{"formula": "SiMe(C(F)(F)C(F)(F)F)F(NMe2), 100 °C", "xc": "B3LYP-D3(BJ) energies with OrbMol vibrations in transition-state theory", "log10 of the oxide selectivity": 6.77}
{"formula": "BCl2(OMe) at 100 °C", "xc": "B3LYP-D3(BJ) energies with OrbMol vibrations in transition-state theory", "log10 of the oxide selectivity": -7.30}
{"formula": "BMeCl(OCH2CF3), 375 °C", "xc": "B3LYP-D3(BJ) saddle energies with OrbMol vibrations in transition-state theory", "log10 of the oxide selectivity": -2.94}
{"formula": "SiHCl2(NCCCC) at a reaction temperature of 150 °C", "xc": "B3LYP-D3(BJ) energies with OrbMol vibrations in transition-state theory", "log10 of the oxide selectivity": -4.06}
{"formula": "SiEt3(SMe), 300 °C", "xc": "B3LYP-D3(BJ) energies with OrbMol vibrations in transition-state theory", "log10 of the oxide selectivity": -0.90}
{"formula": "B(i-Pr)Cl2 precursor at 100 °C", "xc": "B3LYP-D3(BJ) saddle energies with OrbMol vibrations in transition-state theory", "log10 of the oxide selectivity": -5.30}
{"formula": "(CH3S)4Si at a temperature of 450 °C", "xc": "B3LYP-D3(BJ) energies with OrbMol vibrations in transition-state theory", "log10 of the oxide selectivity": -1.05}
{"formula": "SiMe(NMe2)3, 260 °C", "xc": "B3LYP-D3(BJ) energies with OrbMol vibrations in transition-state theory", "log10 of the oxide selectivity": 9.79}
{"formula": "1-(azetidin-1-yl)-1-methyl-N-(propan-2-yl)silanamine at 230 °C", "xc": "B3LYP-D3(BJ) energies with OrbMol vibrations in transition-state theory", "log10 of the oxide selectivity": 9.68}
{"formula": "GeHMe2(NEt2), 120 °C", "xc": "B3LYP-D3(BJ) saddle energies with OrbMol vibrations in transition-state theory", "log10 of the oxide selectivity": 12.8}
{"formula": "F3SiNHCH3 (T = 200 °C)", "xc": "B3LYP-D3(BJ) saddle energies with OrbMol vibrations in transition-state theory", "log10 of the oxide selectivity": 2.26}
{"formula": "BF(N1CC1)2 at a reaction temperature of 400 °C", "xc": "B3LYP-D3(BJ) saddle energies with OrbMol vibrations in transition-state theory", "log10 of the oxide selectivity": 1.02}
{"formula": "chlorodimethylborane at 300 °C", "xc": "B3LYP-D3(BJ) saddle energies with OrbMol vibrations in transition-state theory", "log10 of the oxide selectivity": -3.40}
{"formula": "(CH3)3Si–N(CC(F)(F)F)CC(F)(F)F at T = 220 °C", "xc": "B3LYP-D3(BJ) energies with OrbMol vibrations in transition-state theory", "log10 of the oxide selectivity": 6.42}
{"formula": "bis(dimethylamido)germanium(IV) dihydride (130 °C)", "xc": "B3LYP-D3(BJ) energies with OrbMol vibrations in transition-state theory", "log10 of the oxide selectivity": 7.99}
{"formula": "GeF(OEt)3, 200 °C", "xc": "B3LYP-D3(BJ) saddle energies with OrbMol vibrations in transition-state theory", "log10 of the oxide selectivity": 1.30}
{"formula": "Si(tBu)2(OMe)2, 200 °C", "xc": "B3LYP-D3(BJ) energies with OrbMol vibrations in transition-state theory", "log10 of the oxide selectivity": 5.31}